{"formula": "HfVMn4", "sg": "#216", "xc": "DFT (PBEsol)", "DOS near EF (about ±0.4 eV) [states/eV per atom]": 1.431, "degree of spin polarisation around EF [%]": 7.57, "highest spin magnetic moment among all atomic sites [Bohr magnetons]": 0.560}
{"formula": "ordered Ge2.5Si4.5C", "sg": "#25", "case": "As substitutional on Ge (next to 1 C), substitution level 1/20", "xc": "GFN1-xTB (tight binding)", "DOS near EF (about ±0.4 eV) [states/eV per atom]": 0.172}
{"formula": "CaPdIn5", "sg": "#123", "case": "neutral vacant Pd site, supercell size: 28 atoms", "xc": "rev-vdW-DF2", "DOS near EF (about ±0.4 eV) [states/eV per atom]": 0.393}
{"formula": "Nb5Ge2Sb", "sg": "#140", "xc": "vdW-DF3-opt2", "DOS near EF (about ±0.4 eV) [states/eV per atom]": 0.589}
{"formula": "Cu3Sn", "sg": "#194", "case": "Ca substitutional on Sn, substitution level 1/6", "xc": "HSE12s", "DOS near EF (about ±0.4 eV) [states/eV per atom]": 0.233}
{"formula": "Ti5NbC2N4", "sg": "P3m1", "xc": "HSE06 hybrid DFT", "DOS near EF (about ±0.4 eV) [states/eV per atom]": 0.264}
{"formula": "ZnCu", "sg": "#227", "xc": "r2SCAN meta-GGA", "DOS near EF (about ±0.4 eV) [states/eV per atom]": 0.261}
{"formula": "Zr4O", "sg": "R-3", "case": "neutral O interstitial, 30-atom cell", "xc": "r2SCAN meta-GGA", "DOS near EF (about ±0.4 eV) [states/eV per atom]": 0.557}
{"formula": "Zn2In3", "sg": "#194", "case": "neutral vacant Zn site, supercell size: 30 atoms", "xc": "DFT (PBEsol)", "DOS near EF (about ±0.4 eV) [states/eV per atom]": 0.390}
{"formula": "YPt5As", "sg": "#123", "case": "neutral vacant Pt site (10-fold site), supercell size: 28 atoms", "xc": "HSE06 hybrid DFT", "DOS near EF (about ±0.4 eV) [states/eV per atom]": 0.221}
{"formula": "Ge4SiC", "sg": "I-4m2", "case": "Sb substituting for Ge (next to 2 C and 2 Ge), 1 in 20", "xc": "r2SCAN meta-GGA", "DOS near EF (about ±0.4 eV) [states/eV per atom]": 0.122}
{"formula": "Zn2AlTe4", "sg": "#111", "case": "Cd substitutional on Al, substitution level 1/4", "xc": "DFT-LDA", "DOS near EF (about ±0.4 eV) [states/eV per atom]": 0.600}
{"formula": "Sc3N2", "sg": "#166", "xc": "TM", "DOS near EF (about ±0.4 eV) [states/eV per atom]": 0.576}
{"formula": "Sr5InGa5", "sg": "P-6m2", "case": "neutral Ga vacancy (4-fold site), 33-atom cell", "xc": "DFT (PBEsol)", "DOS near EF (about ±0.4 eV) [states/eV per atom]": 0.566}
{"formula": "Y2BiO2", "sg": "#139", "case": "Hf substitutional on Y, doped with 25% hafnium", "xc": "r2SCAN meta-GGA", "remark": "doubtful: the average over energy may be far from the value at the Fermi level itself, and can even change the other way", "DOS near EF (about ±0.4 eV) [states/eV per atom]": 0.179}
{"formula": "alpha-NbPd3", "case": "Cd substitutional on Pd (site 1 of 2), substitution level 1/27", "xc": "r2SCAN meta-GGA", "DOS near EF (about ±0.4 eV) [states/eV per atom]": 0.494}
{"formula": "V7Ru", "sg": "#229", "xc": "DFT (PBEsol)", "DOS near EF (about ±0.4 eV) [states/eV per atom]": 1.297}
{"formula": "Sc3ZrSn2", "sg": "#115", "case": "Nb substitutional on Zr, substitution level 1/4", "xc": "r2SCAN meta-GGA", "DOS near EF (about ±0.4 eV) [states/eV per atom]": 0.722}
{"formula": "Zr3Pd2Zn", "sg": "#99", "case": "neutral vacant Pd site (14-fold site), supercell size: 24 atoms", "xc": "DFT (PBEsol)", "DOS near EF (about ±0.4 eV) [states/eV per atom]": 0.825}
{"formula": "YPtPdIn", "sg": "#186", "xc": "vdW-DF3-opt1", "DOS near EF (about ±0.4 eV) [states/eV per atom]": 0.532}
{"formula": "Ta9Re2Si16", "sg": "P1", "case": "far pair", "xc": "vdW-DF2", "DOS near EF (about ±0.4 eV) [states/eV per atom]": 0.392}
{"formula": "MgSc6Ir5", "sg": "#12", "xc": "HSE03", "DOS near EF (about ±0.4 eV) [states/eV per atom]": 0.300}
{"formula": "W2TiSi2C5", "sg": "#156", "case": "neutral vacant W site (site 1 of 2), supercell size: 40 atoms", "xc": "HSE06 hybrid DFT", "DOS near EF (about ±0.4 eV) [states/eV per atom]": 0.255}
{"formula": "1T-silicon ditelluride", "sg": "#164", "xc": "r2SCAN+rVV10", "DOS near EF (about ±0.4 eV) [states/eV per atom]": 0.389}